First-principles data

Compound  Symmetry  Functional  Result
Pd1 Ru3  Imm2, orthorhombic  DFT-PBEsol  mean distance from Pd to its 12 nearest neighbours 2.685 Å
Ag1 Au1 Cu2 Pd2 Sn2  Pm, monoclinic  DFT-PBE  mean distance from Pd to its 12 nearest neighbours 2.887 Å; mean distance from Au to its 12 nearest neighbours 2.869 Å
Fe2 Ni1 Pd1 Pt2  P1, triclinic  DFT-PBE  mean distance from Pd to its 12 nearest neighbours 2.703 Å
Fe4Pt4NiPd3  P1  DFT-PBE  mean distance from Pd to its 12 nearest neighbours 2.731 Å